Simulation summary

formula & space group & method & remark & result & measured \\
\hline
Eu$_{4}$Mg$_{3}$H$_{14}$ & No. 189 & r2SCAN+U & - & paramagnetic Curie–Weiss temperature 6.5 K & - \\
EuPdPb$_{2}$ & No. 63 & r2SCAN+U & - & paramagnetic Curie–Weiss temperature -0.28 K & - \\
Rb$_{2}$LiMnBr$_{5}$ & No. 36 & r2SCAN+U+rVV10 & - & paramagnetic Curie–Weiss temperature -5.7 K & - \\
BaInIrO6 & P312 & r²SCAN & - & paramagnetic Curie–Weiss temperature 26 K & - \\
EuMnI$_{4}$ & No. 10 & r2SCAN+U & - & paramagnetic Curie–Weiss temperature -3.0 K & - \\
Sc$_{12}$Co$_{6}$Te & No. 204 & r²SCAN & - & paramagnetic Curie–Weiss temperature 131 K & - \\
Ir$_{2}$VAl & No. 123 & r²SCAN & - & paramagnetic Curie–Weiss temperature 33 K & - \\
YCu$_{3}$O$_{4}$ & No. 223 & r²SCAN & - & paramagnetic Curie–Weiss temperature 7.5 K & - \\
RhRuO$_{4}$ & No. 65 & r²SCAN & The state that began with all its spins parallel has lost its moments, and lies 13 meV per spin above this order in r2SCAN, which is far less than parallel spins do in the model. So its spins don't follow the model, and none of these values can be relied on & paramagnetic Curie–Weiss temperature -55 K & - \\
V$_{4}$Ni$_{5}$ & No. 139 & r²SCAN & - & paramagnetic Curie–Weiss temperature 1.7 K & - \\
V3PtC & Pm-3m & r²SCAN & - & paramagnetic Curie–Weiss temperature -34 K & - \\
EuCoP2O7 & P-1 & r2SCAN+U & - & paramagnetic Curie–Weiss temperature -5.4 K & - \\
EuAg4In8 & I4/mmm & r2SCAN+U & - & paramagnetic Curie–Weiss temperature -10 K & - \\
EuHgGeSe$_{4}$ & No. 40 & r2SCAN+U & - & paramagnetic Curie–Weiss temperature -5.9 K & - \\
VP2 & I4/mcm & r²SCAN & - & paramagnetic Curie–Weiss temperature -91 K & - \\
YMn2Si2C & P4/mmm & r²SCAN & - & paramagnetic Curie–Weiss temperature -103 K & - \\
trimanganese tetroxide & No. 57 & r²SCAN & - & paramagnetic Curie–Weiss temperature -154 K & Mn3O4 (spinel): Curie-Weiss temperature -564 K \\
Ir2VGa & I4/mmm & r²SCAN & - & paramagnetic Curie–Weiss temperature 19 K & - \\
HfCrFe & Imma & r²SCAN & - & paramagnetic Curie–Weiss temperature -423 K & - \\
Eu$_{2}$PdSi$_{3}$ & No. 191 & r2SCAN+U & - & paramagnetic Curie–Weiss temperature -41 K & - \\
Zr$_{2}$Ta$_{3}$Fe & No. 166 & r²SCAN & - & paramagnetic Curie–Weiss temperature -136 K; maximum magnon velocity v$_{max}$ 72 km/s & - \\
chromium monophosphide & No. 62 & r²SCAN & - & paramagnetic Curie–Weiss temperature 414 K & - \\
HfNbMn$_{2}$ & No. 123 & r²SCAN & - & paramagnetic Curie–Weiss temperature 87 K & - \\
V$_{2}$FeAl & No. 139 & r²SCAN & - & paramagnetic Curie–Weiss temperature -19 K & - \\
V$_{5}$S$_{6}$ & No. 163 & r²SCAN & - & paramagnetic Curie–Weiss temperature -502 K & V5S6 (phase not stated): Curie-Weiss temperature 4 K (Curie-Weiss fit with temperature-independent term, magnetic susceptibility) \\
Eu$_{3}$SnI$_{8}$ & No. 166 & r2SCAN+U & - & paramagnetic Curie–Weiss temperature 6.1 K & - \\
AgNiTiS$_{3}$ & No. 11 & r²SCAN & - & paramagnetic Curie–Weiss temperature 134 K & - \\
TaCo$_{4}$Zn & No. 216 & r²SCAN & - & paramagnetic Curie–Weiss temperature 1170 K & - \\
La2NiFeO6 & C2/m & r²SCAN & - & paramagnetic Curie–Weiss temperature 2.2 K & - \\
nickel manganite & No. 43 & r²SCAN & - & paramagnetic Curie–Weiss temperature -409 K & NiMn2O4 (Fd-3m): Curie-Weiss temperature -392 K \\
Eu$_{2}$OI$_{2}$ & No. 72 & r2SCAN+U & - & paramagnetic Curie–Weiss temperature 22 K & - \\